* BaNiSb2 (space group Cmcm, orthorhombic), 121Sb Mössbauer resonance: r2SCAN+rVV10 ⟨δ⟩ relative to InSb -0.26 mm/s
* MnSn3 (space group P-1, triclinic), 119Sn Mössbauer resonance: r2SCAN average isomer shift relative to CaSnO3 or SnO2 2.50 mm/s